DFT results

Task: estimate the r2SCAN meta-GGA result for Fe in an interstitial position in polar orthorhombic zirconium oxide.
Answer: Bader charge on Fe for defect charge state q = +5 1.89 e, Bader charge on Fe for defect charge state q = +4 1.70 e, Bader charge on Fe for defect charge state q = +3 1.47 e, Bader charge on Fe for defect charge state q = +1 0.95 e, Bader charge on Fe for defect charge state q = -1 0.40 e and Bader charge on Fe for defect charge state q = -2 0.08 e

Q: What does r²SCAN+rVV10 give for the added Fe atom (originally bonded to 4 Fe) on Fe(110) with an adatom (1.44 nm² cell)?
A: The atoms-in-molecules (AIM) Bader charge of Fe is 0.10 e and the d_min(Fe–surface) is 2.33 Å.

Q: What does r2SCAN meta-GGA give for Fe in an interstitial position in magnesium zinc selenide MgZn3Se4 in P-43m (alloy with an ordered atomic arrangement)?
A: The Bader charge on Fe for defect charge state q = +3 is 1.05 e, the Bader charge on Fe for defect charge state q = +2 is 0.87 e, the Bader charge on Fe for defect charge state q = +1 is 0.64 e and the Bader charge on Fe for defect charge state q = 0 is 0.35 e.